Crystal & Space group & System & Theory & Remark & Formation enthalpy [eV atom⁻¹] \\
\hline
Ti2Ag2ZnF14 & C2/m & - & HSE06 hybrid DFT & - & -2.6 \\
LiAlSe2 & I-42d & - & TM & doubtful: it includes the strain energy of another functional's geometry & -1.1 \\
Hf2MnRu3 & R-3m & - & PET-OMat-S (machine-learned potential) & - & -0.4 \\
PbTiAs2O8 & P-3 & - & MACE-MPA-0 (machine-learned potential) & - & -1.8 \\
LaScAg2Cd2As4 & P3m1 & - & HSE06 hybrid DFT & - & -0.7 \\
SrCa3Pt2Pd & R-3m & R-3m order with 50% unlike pairs & PET-OMat-S (machine-learned potential) & - & -0.8 \\
Ga3B3As4Sb2 & P3m1 & - & r2SCAN meta-GGA & - & 0.1 \\
ordered Zn2PdGa0.5Al0.5 & P-6m2 & - & PET-OMat-S (machine-learned potential) & - & -0.4 \\
Ba2AuAg3Sn4 & P-4m2 & - & DFT (PBEsol) & - & -0.5 \\
PbZnOTe & P63mc & - & r2SCAN meta-GGA & - & -0.9 \\
YPtPO & P4/nmm & - & r2SCAN meta-GGA & - & -2.1 \\
Rh2Pt7 & P-31m & - & HSE06 hybrid DFT & - & 0.0 \\